{"compound": "Y2Sc2InN5", "space_group": "R3m", "system": "-1.5% strain applied along the [0001] axis", "method": "PET-OMAD-S (machine-learned potential)", "strain energy [meV/atom]": 2.760, "uniaxial stress (+ tensile, − compressive) [GPa]": -4.577}